Compound	Symmetry	Theory	Result
Al3PdY10	P6_3/mmc, #194	r2SCAN	EFG tensor eigenvalue Vzz for Pd 19.7 ×10²¹ V/m²; η of the EFG at Pd 0.00; absolute value of eQV_zz/h at the palladium nucleus 315 MHz; highest nuclear quadrupole resonance frequency of palladium 94.4 MHz; EFG tensor eigenvalue Vzz for Al -1.43 ×10²¹ V/m²; η of the EFG at Al 0.71
Nb4NiSi	P4/mcc, #124	r2SCAN	EFG tensor eigenvalue Vzz for Nb 4.36 ×10²¹ V/m²; η of the EFG at Nb 0.08; absolute value of eQV_zz/h at the niobium nucleus 33.8 MHz; highest nuclear quadrupole resonance frequency of niobium 5.62 MHz; EFG tensor eigenvalue Vzz for Ni 3.05 ×10²¹ V/m²; η of the EFG at Ni 0.00
Cu2CdI2Br2	P2	r²SCAN+rVV10	EFG tensor eigenvalue Vzz for Br -18.5 ×10²¹ V/m²; η of the EFG at Br 0.52; absolute value of eQV_zz/h at the bromine nucleus 138 MHz; highest nuclear quadrupole resonance frequency of bromine 72.0 MHz
EuMn2P2	P-3m1, #164	r2SCAN	EFG tensor eigenvalue Vzz for Eu -1.90 ×10²¹ V/m²; η of the EFG at Eu 0.00; absolute value of eQV_zz/h at the europium nucleus 41.6 MHz; highest nuclear quadrupole resonance frequency of europium 12.5 MHz; EFG tensor eigenvalue Vzz for Mn -1.64 ×10²¹ V/m²; η of the EFG at Mn 0.00
Zr7In	Fm-3m	r2SCAN	EFG tensor eigenvalue Vzz for In 0.00 ×10²¹ V/m²
FeTe2Zr6	P-62m, #189	r2SCAN	EFG tensor eigenvalue Vzz for Fe -3.18 ×10²¹ V/m²; η of the EFG at Fe 0.26; EFG tensor eigenvalue Vzz for Te -7.02 ×10²¹ V/m²; η of the EFG at Te 0.10
PdPt3Zr4	Pm, #6	r2SCAN	EFG tensor eigenvalue Vzz for Pd 9.56 ×10²¹ V/m²; η of the EFG at Pd 0.07; absolute value of eQV_zz/h at the palladium nucleus 153 MHz; highest nuclear quadrupole resonance frequency of palladium 45.7 MHz
Ca5Si2Bi	I4/mcm	r2SCAN	EFG tensor eigenvalue Vzz for Si 4.06 ×10²¹ V/m²; η of the EFG at Si 0.15; EFG tensor eigenvalue Vzz for Bi 10.0 ×10²¹ V/m²; η of the EFG at Bi 0.00; absolute value of eQV_zz/h at the bismuth nucleus 102 MHz; highest nuclear quadrupole resonance frequency of bismuth 17.1 MHz
KPbMgCl6	P-31c	r²SCAN+rVV10	EFG tensor eigenvalue Vzz for K -0.35 ×10²¹ V/m²; η of the EFG at K 0.03; absolute value of eQV_zz/h at the potassium nucleus 0.511 MHz; highest nuclear quadrupole resonance frequency of potassium 0.256 MHz; EFG tensor eigenvalue Vzz for Pb 3.23 ×10²¹ V/m²; η of the EFG at Pb 0.00
O24P6TiW3	P1, #1	r²SCAN+U	EFG tensor eigenvalue Vzz for Ti 0.68 ×10²¹ V/m²; η of the EFG at Ti 0.89; absolute value of eQV_zz/h at the titanium nucleus 4.03 MHz; highest nuclear quadrupole resonance frequency of titanium 0.791 MHz
Cl6CuKNp	P-31c, #163	r²SCAN+U+rVV10	EFG tensor eigenvalue Vzz for K -0.93 ×10²¹ V/m²; η of the EFG at K 0.00; absolute value of eQV_zz/h at the potassium nucleus 1.36 MHz; highest nuclear quadrupole resonance frequency of potassium 0.681 MHz; EFG tensor eigenvalue Vzz for Cu 0.37 ×10²¹ V/m²; η of the EFG at Cu 0.00
ZnMn3F8	C222	r²SCAN+U	EFG tensor eigenvalue Vzz for Zn -1.48 ×10²¹ V/m²; η of the EFG at Zn 0.71; absolute value of eQV_zz/h at the zinc nucleus 4.37 MHz; highest nuclear quadrupole resonance frequency of zinc 1.21 MHz